## tetradymite-type Bi$_{2}$Te$_{2}$Se [No. 166], +5.4% shear strain between [11-20] and [1-100]
r²SCAN+D3(BJ) results
energy relative to the unstrained cell: 8.428 meV/atom
shear stress: 1.517 GPa

## rhombohedral BiAlO$_{3}$, +4.5% shear strain between [1-100] and [11-20]
DFT-r2SCAN results
energy relative to the unstrained cell: 7.029 meV/atom
shear stress: 4.490 GPa

## S2 Se4 Sn1 Zr2 [No. 156], +2.4% uniaxial strain along [11-20]
rVV10 results
energy relative to the unstrained cell: 4.298 meV/atom
uniaxial stress, positive in tension: 2.224 GPa

## Cd2 Cs2 S1 Se2 [No. 12], +2% biaxial strain in the (100) plane
DFT-r2SCAN results
energy relative to the unstrained cell: 3.088 meV/atom
mean in-plane stress, positive in tension: 0.717 GPa

## wurtzite ZnO [No. 186], -2.25% biaxial strain in the (10-10) plane
DFT-PBEsol results
energy relative to the unstrained cell: 6.714 meV/atom
mean in-plane stress, positive in tension: -3.996 GPa

## Ge3SeTe2 [P3m1], +1.2% biaxial strain in the (0001) plane
DFT-r2SCAN results
energy relative to the unstrained cell: 2.188 meV/atom
mean in-plane stress, positive in tension: 1.095 GPa

## Ge3 Mo1 Si1 Ti1 [No. 5], -0.75% biaxial strain in the (010) plane
PET-MAD-S 1.6 (machine-learned potential) results
energy relative to the unstrained cell: 2.131 meV/atom
mean in-plane stress, positive in tension: -3.002 GPa

## O1-NiO2 [P-3m1], +1.6% uniaxial strain along [1-100]
vdW-DF2 results
remark: doubtful: it relaxed to a cell whose proportions differ from the given one's by over 8%
energy relative to the unstrained cell: 2.030 meV/atom
uniaxial stress, positive in tension: 4.315 GPa